DFT results

formula & symmetry & case & theory & N(E) within ~0.2 eV of E$_{F}$ [states/eV per atom] \\
\hline
intermetallic Ta$_{2}$Nb & P-3m1 & (10-10) surface plane, t$_{film}$ = 8.0 Å & DFT (PBEsol) & 1.468 \\